Calculated properties

r2SCAN meta-GGA gives C2 Ga1 Ge1 Mo4 (P-6m2, hexagonal) a 4s orbital population per Ge atom (occupied states) of 1.4, an occupied Ge 4s band centre relative to EF of -9.33 eV, a 4p orbital population per Ge atom (occupied states) of 2.7, an occupied Ge 4p band centre relative to EF of -3.99 eV, a 2p orbital population per C atom (occupied states) of 3.1 and an occupied C 2p band centre relative to EF of -5.75 eV.
r2SCAN meta-GGA gives Ni2Pd2Pt5 (C2/m) a computed fundamental gap including spin–orbit effects of 0.00 eV.
r2SCAN+rVV10 predicts that C15H13F (Cc, monoclinic) has a Bader volume averaged over C sites of 10.9 Å3, a Bader volume averaged over H sites of 6.7 Å3 and a Bader volume averaged over F sites of 14.6 Å3.
r2SCAN meta-GGA gives In2 La6 Rh1 Ru1 (R-3, rhombohedral) an unscreened plasma energy of the conduction electrons of 2.31 eV, a smallest principal value of unscreened ħω_p of 2.26 eV, a lowest-energy plasmon of 10.98 eV, a plasmonic FOM (−Re ε/Im ε) at 633 nm of 0.17, a solar energy absorption of an opaque layer of 42 % and a daylight transmission at 10 nm thickness of 26 %.